First-principles data

Within ωB97M-V//ωB97X-D3(BJ), gaseous AsO (name: arsenic monoxide) (remark: not checked against measurements) is found to have a vertical IP of 8.42 eV, an adiabatic ionization energy of 8.33 eV, a vertical electron affinity (VEA) of 1.16 eV, an adiabatic electron affinity of 1.28 eV and a VDE (anion) of 1.38 eV.
gaseous In(tBu)2 (name: bis(tert-butyl)indium) was studied in B2GP-PLYP-D3(BJ)//ωB97X-D3(BJ) (remark: not checked against measurements), where its vertical IP equals 6.16 eV, its adiabatic ionization energy equals 5.43 eV, its vertical electron affinity (VEA) equals 0.98 eV, its adiabatic electron affinity equals 1.41 eV and its VDE (anion) equals 1.62 eV.
gaseous YMe2 (name: dimethylyttrium) was studied in B2GP-PLYP-D3(BJ)//ωB97X-D3(BJ) (remark: not checked against measurements), where its vertical IP equals 5.81 eV, its adiabatic ionization energy equals 5.75 eV, its vertical electron affinity (VEA) equals 0.85 eV, its adiabatic electron affinity equals 0.91 eV and its VDE (anion) equals 0.89 eV.
Within PBE0-D3(BJ)//ωB97X-D3(BJ), gaseous SnH2(NMe2)2 (name: bis(dimethylamido)dihydridotin) (remark: not checked against measurements) is found to have a vertical IP of 7.50 eV and an adiabatic ionization energy of 7.06 eV.
gaseous SnCl2(py) (name: dichloro(pyridine)tin) was studied in ωB97M-V//ωB97X-D3(BJ) (remark: not checked against measurements), where its vertical IP equals 8.76 eV, its adiabatic ionization energy equals 8.19 eV, its vertical electron affinity (VEA) equals 0.49 eV, its adiabatic electron affinity equals 1.01 eV and its VDE (anion) equals 1.36 eV.
gaseous VO2 (name: vanadium dioxide) was studied in PBE0-D3(BJ)//ωB97X-D3(BJ) (remark: not checked against measurements; the double hybrid and the other functionals disagree), where its vertical IP equals 9.23 eV.
gaseous CrOBr (name: bromooxochromium) was studied in ωB97M-V//ωB97X-D3(BJ) (remark: not checked against measurements; spin-contaminated), where its vertical IP equals 9.42 eV.
gaseous RuFCl2 (name: dichlorofluororuthenium) was studied in ωB97M-V//ωB97X-D3(BJ) (remark: not checked against measurements), where its vertical IP equals 10.19 eV, its vertical electron affinity (VEA) equals 2.95 eV, its adiabatic electron affinity equals 3.58 eV and its VDE (anion) equals 4.32 eV.